Simulation summary

compound  space group  system  functional  computed bandgap energy [eV]  experimental value
ordered CuS0.5Te0.5  P-4m2, #115  +0.8% biaxial strain in the (100) plane  r2SCAN-L  0.00  -
Sr3BaSbBr5  Imm2, #44  -0.8% biaxial strain in the (010) plane  DSH  2.90  -
ordered Al0.5In0.5N  P-4m2, #115  +2% uniaxial strain along [100]  hybrid DFT (HSE06)  2.17  Al0.5In0.5N (alloy, wurtzite, P63mc): optical gap 2.56 eV (film, sputtered on sapphire, degenerate n-type 10^20-10^21 cm-3, Burstein-Moss shifted)
calcium aluminum silicide (Ca2AlSi)  Amm2, #38  -  HISS  0.00  -